DFT results

In2Ga2PAs3 (R3m), at a pressure of 4 GPa by r2SCAN → volumetric strain -5.279 %
MgAu2Al (Cm) by PBEsol → theoretical bandgap energy 0.00 eV
ordered W0.5Mo0.5Ni (Pm) by RPA@r2SCAN → E_f 0.03 eV atom⁻¹
Ca4CdCuO6 (C2/m) by r2SCAN (remark: doubtful: the cell and its end members may not have kept one structure) → mixing enthalpy with respect to Immm Ca2CuO3 and Immm Ca2CdO3 -2.672 meV per atom